LaNiGe(100) (P4/nmm, #129), 10.5 Å thick film by PBEsol → E_vac − EF 2.88 eV
WSi(101) (P4/nmm, #129), 11.0 Å thick film by MS2 → density of states N(E) averaged over approximately EF ± 0.2 eV 0.343 states/eV per atom
VSnO2 (R-3m, #166), bismuth substituting for tin (Bi_Sn), site fraction 1/7 by r2SCAN (remark: doubtful: the cells may differ in a second way, such as a distortion that only some of them made, so their differences needn't come from the stated change) → ΔE_sub 0.56 eV
Nb4W3C3N4 (P3m1, #156), arsenic substituting for nitrogen (As_N) (site 4 of 4), 8.33% As-doped by vdW-DF3-opt2 → density of states N(E) averaged over approximately EF ± 0.4 eV 0.211 states/eV per atom
SrAl (P6_3/mmc, #194) by LDA → density of states N(E) averaged over approximately EF ± 0.2 eV 0.657 states/eV per atom
hexagonal La2O3 (P-3m1), (10-11) surface, 11.8 Å film by HSE06 → valence band maximum below the vacuum level 2.81 eV
Pd8SnAs2(100) (P-1, #2), 13.4 Å thick film by HSE06 → calculated bandgap energy 0.00 eV
Y2RuF2 (I4/mmm) by PBEsol → density of states N(E) averaged over approximately EF ± 0.2 eV 0.216 states/eV per atom
BiSbSeTe2, 2D sheet by r²SCAN+rVV10 (remark: doubtful) → electron affinity (EA) 4.35 eV
ScHfRhCo(110) (F-43m, #216), 8.9 Å thick film by PBEsol+DMFT → maximum long-time d-shell magnetic moment in the paramagnetic phase 0.283 μ_B, maximum instantaneous local moment of a d shell 1.471 μ_B, quasiparticle mass enhancement factor m*/mb 1.273
ZrPtS2Se2 (P-3m1, #164), arsenic substituting for selenium (As_Se), site fraction 1/8 by rVV10 → density of states N(E) averaged over approximately EF ± 0.4 eV 0.368 states/eV per atom
Sr2MgAu4Si3 (P-4m2, #115) by PBEsol → density of states N(E) averaged over approximately EF ± 0.4 eV 0.388 states/eV per atom